| crystal | system | method | remark | shift of the vacuum level by the adsorbate (relative to the adsorbate-free surface) [eV] |
|---|---|---|---|---|
| dried amorphous SiO2, with strained, exposed Si and 1.4 free OH per nm² | reacted Mo(NMe2)4 (split into C6H18MoN3 (on O) and C2H6N (on Si)), coverage 0.69 per nm² | r2SCAN on r2SCAN+rVV10 geometries | one small patch, and a learned potential made the glass; the surface is metastable, as it has a lower form; other products may be lower | -0.65 |